DFT results

crystal, space group, theory, calculated band gap [eV]
Ag2Cu3O6, "P-1, no. 2", r2SCAN meta-GGA, 0.0